DFT results

Q: What does DFT-PBE give for BaSrHfZrO₆ [Pmmm, orthorhombic] (+2.25% shear strain between [001] and [010]) (remark: doubtful: the cells may differ in a second way, such as a distortion that only some of them made, so their differences needn't come from the stated change)?
A: The orientationally averaged effective hole mass (harmonic average) is 1.190 m0.

Q: What does DFT-PBEsol give for In₂AlSb₃ [I-4m2, tetragonal] (+1% biaxial strain in the (001) plane)?
A: The average volume per atom is 33.0 A^3/atom.

Q: What does rev-vdW-DF2 give for Mg2Mn2SSeTe2 [P4mm] (on the lattice of Mg2Zn2SSeTe2)?
A: The net spin moment is 1.20 Bohr magnetons per atom.

Task: estimate the rigid-ion Morse (force field) result for Sr₂CaO₃ [P-3m1, trigonal] (+2.4% biaxial strain in the (0001) plane) (remark: without LO-TO splitting).
Answer: highest optical phonon frequency at Γ 486 1/cm

Q: What does DFT-PBEsol give for ZrCuSiAs [P4/nmm, tetragonal] (+2% biaxial strain in the (001) plane)?
A: The average volume per atom is 16.1 A^3/atom.

Task: estimate the PET-OMat-S (machine-learned potential) result for ErNi₂B₂C [I4/mmm, tetragonal].
Answer: ΔEf -0.54 eV per atom

Q: What does DFT-PBE give for SrCaTiSnO₆ [I-4, tetragonal]?
A: The average volume per atom is 12.6 A^3/atom.

Task: estimate the DFT (r2SCAN) result for V₅B₂Si [I4/mcm, tetragonal] (-2% uniaxial strain along [001]).
Answer: electronic density of states near the Fermi level (within about 0.4 eV) 0.434 states/eV per atom, strain-induced change in total energy 5.809 meV per atom and uniaxial stress (+ tensile, − compressive) -8.312 GPa

Q: What does GFN1-xTB (tight binding) give for Al2PAs [Pmn21]?
A: The lowest q = 0 optical phonon frequency ν_opt (minus sign if imaginary) is 55.30 1/cm.

Task: estimate the DFT-PBE result for CuFeSe2 [P-42m] (+3% biaxial strain in the (001) plane).
Answer: net spin moment 0.00 Bohr magnetons per atom

Q: What does DFT-PBE give for Ru₈RhNi₇As₈ [Fm-3m, cubic]?
A: The cell length a is 11.34 Å.

Task: estimate the PBE+SOC result for TiW [Cmmm, orthorhombic].
Answer: electronic density of states near the Fermi level (within about 0.2 eV) 1.367 states/eV per atom and mean Fermi velocity ⟨vF⟩ 3.828 10⁵ m/s

Q: What does MACE-MPA-0 (machine-learned potential) give for ScIn2AlO6 [Cm] (remark: doubtful: it relaxed to a cell whose proportions differ from the given one's by over 8%; without LO-TO splitting)?
A: The highest optical phonon frequency at Γ is 743 1/cm.

Task: estimate the SevenNet-l3i5 (machine-learned potential) result for PdNi₂ [P-3m1, trigonal].
Answer: average volume per atom 12.7 A^3/atom

Q: What does DFT (LDA) give for a sheet of PbTe?
A: The ΔEf is -0.21 eV per atom.

Task: estimate the MACE-MPA-0+D3(BJ) (machine-learned potential) result for trigonal Te [P3₁21, trigonal] (-1% uniaxial strain along [1-100]) (remark: doubtful: it relaxed to a cell whose proportions differ from the given one's by over 8%).
Answer: strain-induced change in total energy 0.180 meV per atom and uniaxial stress (+ tensile, − compressive) -0.182 GPa

Q: What does DFT-PBEsol give for GeSi₁₁ [C222, orthorhombic]?
A: The average volume per atom is 15.3 A^3/atom.

Q: What does PBE+D3(BJ) give for NbW₂MoSe₈ [Imm2, orthorhombic] (+0.75% biaxial strain in the (010) plane) (remark: doubtful)?
A: The electronic density of states near the Fermi level (within about 0.4 eV) is 0.277 states/eV per atom.

Task: estimate the DFT-PBE result for ScTlSe₂ [R-3m, rhombohedral] (-2.4% uniaxial strain along [0001]).
Answer: strain-induced change in total energy 3.216 meV per atom and uniaxial stress (+ tensile, − compressive) -1.592 GPa

Q: What does RPBE+U give for MnSeO₄ [Cmcm, orthorhombic] (spins alternating (001) planes)?
A: The net spin moment is 0.00 Bohr magnetons per atom.

Task: estimate the rigid-ion Morse (force field) result for MgZn₂O₃ [Cmc2₁, orthorhombic] (+0.8% uniaxial strain along [010]).
Answer: average volume per atom 11.8 A^3/atom

Q: What does DFT-PBEsol give for a sheet of GeSe (-1.5% biaxial strain in its plane)?
A: The strain-induced change in total energy is 4.820 meV per atom and the mean in-plane 2D stress (positive = tensile) is -1.198 N/m.

Task: estimate the PBE+U result for MnO2 [I4/m] (no spin) (remark: doubtful: it includes the strain energy of another functional's geometry).
Answer: energy relative to the FM-initialized state 2989 meV per Mn atom

Task: estimate the hybrid DFT (HSE06) result for Hf3SiO8 [Cmmm].
Answer: calculated energy band gap 4.45 eV

Q: What does SevenNet-l3i5 (machine-learned potential) give for ScCu₂GaO₄ [P-3m1, trigonal]?
A: The ΔEf is -1.83 eV per atom.

Task: estimate the DFT (LDA) result for Ga₂TeSe [Cm, monoclinic].
Answer: electronic density of states near the Fermi level (within about 0.2 eV) 0.018 states/eV per atom

Task: estimate the PBE+D3(BJ) result for HfSSe [P2₁/m, monoclinic] (+1.6% uniaxial strain along [001]) (remark: without LO-TO splitting).
Answer: highest optical phonon frequency at Γ 308 1/cm

Task: estimate the PET-OMAD-S (machine-learned potential) result for Li₂TaNbO₆ [R3, rhombohedral] (-2.4% biaxial strain in the (0001) plane).
Answer: average volume per atom 10.2 A^3/atom

Q: What does PET-OMat-S (machine-learned potential) give for Zr₄Bi₅P₃ [Pm, monoclinic]?
A: The average volume per atom is 24.9 A^3/atom.

Task: estimate the DFT-PBEsol result for a sheet of TaS₂ (+1.5% biaxial strain in its plane).
Answer: lowest q = 0 optical phonon frequency ν_opt (minus sign if imaginary) 217.7 1/cm

Task: estimate the PET-OMat-S (machine-learned potential) result for ScGaO₃ [P6₃/mmc, hexagonal] (+1% biaxial strain in the (0001) plane).
Answer: strain-induced change in total energy 1.920 meV per atom and average in-plane normal stress (+ tensile, − compressive) 2.642 GPa

Task: estimate the DFT-PBE result for Fe₃Co₂Mn [P-3m1, trigonal].
Answer: average volume per atom 11.5 A^3/atom